DFT results

With HSE, we obtain for cadmium incorporated on the yttrium sublattice (Cd_Y) in rhombohedral FOY (chemical potentials referenced to the elemental phases) (remark: a hybrid suits this metal reservoir poorly; not checked against measurements) a midgap formation energy of 7.03 eV, a most stable charge state with the Fermi level at midgap of -1 e, a formation energy E_f of the defect with charge +1 for a Fermi level at the top of the valence band of 7.57 eV, a formation energy E_f of the defect with charge -1 for a Fermi level at the top of the valence band of 10.35 eV, a formation energy E_f of the defect with charge -3 for a Fermi level at the top of the valence band of 22.69 eV and a formation energy E_f of the defect with charge -4 for a Fermi level at the top of the valence band of 29.31 eV.

With HSE, we obtain for barium incorporated on the dysprosium sublattice (Ba_Dy) in cubic Dy2O3 (at the 8a Wyckoff position, CN = 6 (O), d_avg = 2.28 Å, Δμi = 0 for all exchanged species, referenced to the pure elements) (remark: the guest's 4f shell is frozen; not checked against measurements) a midgap formation energy of 4.19 eV, a most stable charge state with the Fermi level at midgap of -1 e, a formation energy E_f of the defect with charge +1 for a Fermi level at the top of the valence band of 5.20 eV and a formation energy E_f of the defect with charge -1 for a Fermi level at the top of the valence band of 6.92 eV.

Calculations on copper incorporated on the germanium sublattice (Cu_Ge) in Ge4S3Se in P-1, #2 (ordered alloy, Wyckoff site 2i with 2 S and 1 Se neighbors at an average distance of 2.48 Å, chemical potentials of the pure elements) with HSE (remark: not checked against measurements) yield a midgap formation energy of -0.17 eV, a most stable charge state with the Fermi level at midgap of -1 e, a formation energy E_f of the defect with charge 0 for a Fermi level at the top of the valence band of 0.54 eV, a formation energy E_f of the defect with charge -1 for a Fermi level at the top of the valence band of 0.65 eV and a formation energy E_f of the defect with charge -3 for a Fermi level at the top of the valence band of 3.91 eV.

Calculations on the fluorine interstitial (F_i) in CdTe (chemical potentials referenced to the elemental phases) with r2SCAN+rVV10 with HSE06 band edges (remark: a lower state may be missing; not checked against measurements) yield a midgap formation energy of -2.59 eV and a most stable charge state with the Fermi level at midgap of -1 e.

With rev-vdW-DF2 with HSE06 band edges, we obtain for the oxygen interstitial (O_i) in Al3N4Y in Cm, #8 (ordered compound, μi set to the pure elements) (remark: a lower state may be missing; not checked against measurements) a midgap formation energy of -1.19 eV and a most stable charge state with the Fermi level at midgap of 0.00 e.

With r2SCAN with HSE06 band edges, we obtain for Ti on La's site in rhombohedral LaAlO3 in R-3c (with the pure elements as reservoirs) (remark: not checked against measurements) a midgap formation energy of 3.96 eV and a most stable charge state with the Fermi level at midgap of 1 e.

Calculations on the chlorine interstitial (Cl_i) in zinc-blende SZn (chemical potentials referenced to the elemental phases) with HSE (remark: a lower state may be missing; not checked against measurements) yield a midgap formation energy of 2.82 eV, a most stable charge state with the Fermi level at midgap of 1 e, a formation energy E_f of the defect with charge +1 for a Fermi level at the top of the valence band of 1.14 eV and a formation energy E_f of the defect with charge -1 for a Fermi level at the top of the valence band of 4.72 eV.

With HSE, we obtain for I on Te's site in Mg3CdTe4 in P-43m (an ordered alloy, with the pure elements as reservoirs) (remark: not checked against measurements) a midgap formation energy of 0.19 eV, a most stable charge state with the Fermi level at midgap of 1 e, a formation energy E_f of the defect with charge +1 for a Fermi level at the top of the valence band of -1.19 eV and a formation energy E_f of the defect with charge -1 for a Fermi level at the top of the valence band of 4.07 eV.

Calculations on interstitial N in MgZnO2 in Pmc21 (an ordered alloy, with the pure elements as reservoirs) with r2SCAN with HSE06 band edges (remark: a lower state may be missing; not checked against measurements) yield a midgap formation energy of 3.75 eV and a most stable charge state with the Fermi level at midgap of 1 e.

Calculations on the manganese interstitial (Mn_i) in Al2MgO4 spinel in Fd-3m, #227 (chemical potentials referenced to the elemental phases) with HSE (remark: a lower state may be missing; a hybrid suits this metal reservoir poorly; not checked against measurements) yield a midgap formation energy of 3.00 eV, a most stable charge state with the Fermi level at midgap of 2 e, a formation energy E_f of the defect with charge +4 for a Fermi level at the top of the valence band of -7.00 eV, a formation energy E_f of the defect with charge +3 for a Fermi level at the top of the valence band of -6.14 eV, a formation energy E_f of the defect with charge +2 for a Fermi level at the top of the valence band of -4.18 eV and a formation energy E_f of the defect with charge +1 for a Fermi level at the top of the valence band of 1.36 eV.

With r2SCAN with HSE06 band edges, we obtain for Ni on Hf's site in HfSiO4 in I41/amd (with the pure elements as reservoirs) (remark: not checked against measurements) a midgap formation energy of 8.80 eV and a most stable charge state with the Fermi level at midgap of -2 e.

Calculations on the platinum interstitial (Pt_i) in CN4Si2 in Aea2, #41 (chemical potentials referenced to the elemental phases) with HSE (remark: a lower state may be missing; a hybrid suits this metal reservoir poorly; not checked against measurements) yield a midgap formation energy of 3.02 eV, a most stable charge state with the Fermi level at midgap of 0.00 e, a formation energy E_f of the defect with charge +2 for a Fermi level at the top of the valence band of -0.61 eV, a formation energy E_f of the defect with charge 0 for a Fermi level at the top of the valence band of 3.02 eV, a formation energy E_f of the defect with charge -1 for a Fermi level at the top of the valence band of 6.79 eV and a formation energy E_f of the defect with charge -2 for a Fermi level at the top of the valence band of 10.62 eV.